{"formula": "spinel Si2GeN4", "xc": "DFT-PBE", "remark": "doubtful: it includes the strain energy of another functional's geometry", "mixing enthalpy with respect to Fd-3m Si3N4 and Fd-3m Ge3N4 [meV/atom]": -50.84}